{"formula": "Zn₇CaO₈", "sg": "P3m1, #156", "case": "neutral vacancy on the calcium sublattice, Ca-rich limit", "xc": "r²SCAN", "unrelaxed defect formation energy [eV]": 9.26, "ΔM_tot [μB]": 1.9}